First-principles data

MeOH adsorbed on α-cristobalite SiO2(101) with 4.9 F per nm², associative (non-dissociative) adsorption at 0.61 nm⁻²
functional: rev-vdW-DF2//r2SCAN+rVV10
remark: not checked against measurements
adsorption energy (negative if bound): -0.35 eV

Hf(OMe)4 adsorbed on Si(100)-(2×1), with one H on each dimer atom, associative (non-dissociative) adsorption at 0.85 nm⁻²
functional: r2SCAN+rVV10
remark: not checked against measurements; counts from the monomer, though the vapour can be largely dimers
adsorption energy (negative if bound): -0.49 eV